cobalt disilicide [Fm-3m, no. 225], O at an interstitial site, most stable site, O next to 2 Si, host Co displaced off the lattice sites by r²SCAN => shortest O-Si interatomic distance 1.73 angstrom, off-centre distance of oxygen from the closest ideal cobalt site (vacated) 0.97 angstrom
vanadium disilicide [P6222, no. 180], O bound to the Si vacancy, O next to 1 Si and 2 V by r²SCAN => shortest O-Si interatomic distance 1.71 angstrom, shortest O-V interatomic distance 1.91 angstrom, off-centre distance of oxygen from the closest ideal silicon site (vacated) 1.15 angstrom